compound & symmetry & case & method & lattice strain perpendicular to the (0001) planes [%] \\
\hline
As$_4$B$_2$Ga$_3$Sb & R3m & (0001) plane strained biaxially by -1% & PBE & 0.368 \\
MoN$_3$W$_2$ & P3m1 & (0001) plane strained biaxially by +2% & PBE & -1.468 \\